First-principles data

Y4Al4O11 [Pm]
functional: DD-RSH-CAM
remark: doubtful
calculated maximum gap around the Fermi energy: 3.564 eV